Formula; Symmetry; Theory; Result
Zr5TaGe4; P4/m, No. 83; r2SCAN meta-GGA; 16 component of the elastic stiffness tensor in Voigt notation -3.3 GPa
MnIr2Al4; R-3m, No. 166; r2SCAN meta-GGA; "11 component of the elastic stiffness tensor in Voigt notation 310 GPa; 12 component of the elastic stiffness tensor in Voigt notation 129 GPa; 13 component of the elastic stiffness tensor in Voigt notation 85.3 GPa; 33 component of the elastic stiffness tensor in Voigt notation 298 GPa; 44 component of the elastic stiffness tensor in Voigt notation 72.9 GPa; 14 component of the elastic stiffness tensor in Voigt notation -14.0 GPa"
Sr2CuSbS5; Cmc2_1, No. 36; r2SCAN meta-GGA; "44 component of the elastic stiffness tensor in Voigt notation 20.7 GPa; 55 component of the elastic stiffness tensor in Voigt notation 28.9 GPa; 66 component of the elastic stiffness tensor in Voigt notation 29.0 GPa"
SrNiGa2; Cmcm, No. 63; r2SCAN meta-GGA; "44 component of the elastic stiffness tensor in Voigt notation 29.3 GPa; 55 component of the elastic stiffness tensor in Voigt notation 57.0 GPa; 66 component of the elastic stiffness tensor in Voigt notation 23.2 GPa"
BiCrS2; R-3m, No. 166; r2SCAN meta-GGA; "11 component of the elastic stiffness tensor in Voigt notation 125 GPa; 12 component of the elastic stiffness tensor in Voigt notation 49.6 GPa; 13 component of the elastic stiffness tensor in Voigt notation 34.1 GPa; 33 component of the elastic stiffness tensor in Voigt notation 222 GPa; 44 component of the elastic stiffness tensor in Voigt notation 8.0 GPa; 14 component of the elastic stiffness tensor in Voigt notation 1.5 GPa"
Y6Sb5Te; C2/m, No. 12; r2SCAN+rVV10; 46 component of the elastic stiffness tensor in Voigt notation 20.2 GPa
NdNi2B2C; I4/mmm, No. 139; r2SCAN meta-GGA; "11 component of the elastic stiffness tensor in Voigt notation 300 GPa; 12 component of the elastic stiffness tensor in Voigt notation 122 GPa; 13 component of the elastic stiffness tensor in Voigt notation 140 GPa; 33 component of the elastic stiffness tensor in Voigt notation 253 GPa; 44 component of the elastic stiffness tensor in Voigt notation 65.1 GPa; 66 component of the elastic stiffness tensor in Voigt notation 125 GPa"
BaSr2RuO5; Immm, No. 71; r2SCAN meta-GGA; "11 component of the elastic stiffness tensor in Voigt notation 271 GPa; 12 component of the elastic stiffness tensor in Voigt notation 49.0 GPa; 13 component of the elastic stiffness tensor in Voigt notation 65.9 GPa; 22 component of the elastic stiffness tensor in Voigt notation 203 GPa; 23 component of the elastic stiffness tensor in Voigt notation 66.6 GPa; 33 component of the elastic stiffness tensor in Voigt notation 234 GPa"
Sc3CuS; Cmcm, No. 63; r2SCAN meta-GGA; "11 component of the elastic stiffness tensor in Voigt notation 140 GPa; 12 component of the elastic stiffness tensor in Voigt notation 71.1 GPa; 13 component of the elastic stiffness tensor in Voigt notation 46.8 GPa; 22 component of the elastic stiffness tensor in Voigt notation 117 GPa; 23 component of the elastic stiffness tensor in Voigt notation 61.8 GPa; 33 component of the elastic stiffness tensor in Voigt notation 161 GPa"
Pr3AlN; Pm-3m, No. 221; r2SCAN+rVV10; "11 component of the elastic stiffness tensor in Voigt notation 170 GPa; 12 component of the elastic stiffness tensor in Voigt notation 35.8 GPa; 44 component of the elastic stiffness tensor in Voigt notation 49.7 GPa"
Ag2GaAlS4; I-4, No. 82; r2SCAN meta-GGA; 16 component of the elastic stiffness tensor in Voigt notation 0.4 GPa
ZrTeSe; P6_3mc, No. 186; r2SCAN+rVV10; "11 component of the elastic stiffness tensor in Voigt notation 89.8 GPa; 12 component of the elastic stiffness tensor in Voigt notation 20.8 GPa; 13 component of the elastic stiffness tensor in Voigt notation 10.4 GPa; 33 component of the elastic stiffness tensor in Voigt notation 32.3 GPa; 44 component of the elastic stiffness tensor in Voigt notation 5.5 GPa"
CuNi2Co3S8; R3m; r2SCAN meta-GGA; "11 component of the elastic stiffness tensor in Voigt notation 178 GPa; 12 component of the elastic stiffness tensor in Voigt notation 77.0 GPa; 13 component of the elastic stiffness tensor in Voigt notation 77.7 GPa; 33 component of the elastic stiffness tensor in Voigt notation 176 GPa; 44 component of the elastic stiffness tensor in Voigt notation 50.0 GPa; 14 component of the elastic stiffness tensor in Voigt notation -0.4 GPa"
PbU2S5; P2_1/c, No. 14; r2SCAN meta-GGA; "44 component of the elastic stiffness tensor in Voigt notation 27.8 GPa; 55 component of the elastic stiffness tensor in Voigt notation 33.5 GPa; 66 component of the elastic stiffness tensor in Voigt notation 32.6 GPa; 15 component of the elastic stiffness tensor in Voigt notation 4.9 GPa; 25 component of the elastic stiffness tensor in Voigt notation 0.6 GPa; 35 component of the elastic stiffness tensor in Voigt notation -0.6 GPa"
La5Gd3O12; P1, No. 1; r2SCAN meta-GGA; "24 component of the elastic stiffness tensor in Voigt notation -0.1 GPa; 25 component of the elastic stiffness tensor in Voigt notation 0.3 GPa; 26 component of the elastic stiffness tensor in Voigt notation -8.4 GPa; 34 component of the elastic stiffness tensor in Voigt notation 1.2 GPa; 35 component of the elastic stiffness tensor in Voigt notation 1.1 GPa; 36 component of the elastic stiffness tensor in Voigt notation 8.3 GPa"
Sr2YCu3O7; Pmmm, No. 47; r2SCAN meta-GGA; "11 component of the elastic stiffness tensor in Voigt notation 252 GPa; 12 component of the elastic stiffness tensor in Voigt notation 129 GPa; 13 component of the elastic stiffness tensor in Voigt notation 70.8 GPa; 22 component of the elastic stiffness tensor in Voigt notation 282 GPa; 23 component of the elastic stiffness tensor in Voigt notation 72.4 GPa; 33 component of the elastic stiffness tensor in Voigt notation 208 GPa"
Ca2LaGe4; Immm; r2SCAN meta-GGA; "11 component of the elastic stiffness tensor in Voigt notation 121 GPa; 12 component of the elastic stiffness tensor in Voigt notation 38.7 GPa; 13 component of the elastic stiffness tensor in Voigt notation 25.5 GPa; 22 component of the elastic stiffness tensor in Voigt notation 107 GPa; 23 component of the elastic stiffness tensor in Voigt notation 30.9 GPa; 33 component of the elastic stiffness tensor in Voigt notation 104 GPa"
C8H18ClLiN2O4; Fdd2, No. 43; r2SCAN+rVV10; "11 component of the elastic stiffness tensor in Voigt notation 24.0 GPa; 12 component of the elastic stiffness tensor in Voigt notation 11.7 GPa; 13 component of the elastic stiffness tensor in Voigt notation 14.5 GPa; 22 component of the elastic stiffness tensor in Voigt notation 33.6 GPa; 23 component of the elastic stiffness tensor in Voigt notation 7.0 GPa; 33 component of the elastic stiffness tensor in Voigt notation 15.9 GPa"
YZrBi; P4/nmm, No. 129; r2SCAN+rVV10; "11 component of the elastic stiffness tensor in Voigt notation 111 GPa; 12 component of the elastic stiffness tensor in Voigt notation 75.3 GPa; 13 component of the elastic stiffness tensor in Voigt notation 54.9 GPa; 33 component of the elastic stiffness tensor in Voigt notation 132 GPa; 44 component of the elastic stiffness tensor in Voigt notation 41.1 GPa; 66 component of the elastic stiffness tensor in Voigt notation 74.4 GPa"
MgMnGa4Se8; C2, No. 5; r2SCAN+rVV10; "11 component of the elastic stiffness tensor in Voigt notation 69.6 GPa; 12 component of the elastic stiffness tensor in Voigt notation 35.4 GPa; 13 component of the elastic stiffness tensor in Voigt notation 15.4 GPa; 22 component of the elastic stiffness tensor in Voigt notation 60.4 GPa; 23 component of the elastic stiffness tensor in Voigt notation 35.4 GPa; 33 component of the elastic stiffness tensor in Voigt notation 69.6 GPa"
SrPd2AsP; I4/mmm, No. 139; r2SCAN meta-GGA; "11 component of the elastic stiffness tensor in Voigt notation 138 GPa; 12 component of the elastic stiffness tensor in Voigt notation 76.0 GPa; 13 component of the elastic stiffness tensor in Voigt notation 69.2 GPa; 33 component of the elastic stiffness tensor in Voigt notation 166 GPa; 44 component of the elastic stiffness tensor in Voigt notation 39.7 GPa; 66 component of the elastic stiffness tensor in Voigt notation 28.5 GPa"
W2NiPt8; C2/m, No. 12; r2SCAN meta-GGA; "44 component of the elastic stiffness tensor in Voigt notation 142 GPa; 55 component of the elastic stiffness tensor in Voigt notation 68.2 GPa; 66 component of the elastic stiffness tensor in Voigt notation 118 GPa; 15 component of the elastic stiffness tensor in Voigt notation -12.7 GPa; 25 component of the elastic stiffness tensor in Voigt notation -0.7 GPa; 35 component of the elastic stiffness tensor in Voigt notation 6.2 GPa"
Cs3Fe2Cl9; P6_3/mmc, No. 194; r2SCAN+U+rVV10; "11 component of the elastic stiffness tensor in Voigt notation 31.0 GPa; 12 component of the elastic stiffness tensor in Voigt notation 12.0 GPa; 13 component of the elastic stiffness tensor in Voigt notation 7.8 GPa; 33 component of the elastic stiffness tensor in Voigt notation 33.7 GPa; 44 component of the elastic stiffness tensor in Voigt notation 7.9 GPa"
MgSnSb; Cm; r2SCAN+rVV10; 46 component of the elastic stiffness tensor in Voigt notation -3.3 GPa